First-principles data

The (Zr_Hf + C_O) complex in monoclinic hafnium oxide [P2₁/c] (charge +1, spin 1/2, on the O site with 3 Hf at a mean 2.08 Å, about C1 symmetry, nucleus: Hf with 6 O at 2.07 to 2.25 Å and 1 C at 2.21 Å, 2.21 Å from the atom with the most spin) was studied in r2SCAN on HSE06 geometries (remark: the isotropic part lacks core polarization), where its ¹⁷⁷Hf Fermi contact hyperfine interaction equals -18.9 MHz and its axial part (A∥ − A_iso)/2 of the ¹⁷⁷Hf hyperfine tensor equals 1.50 MHz.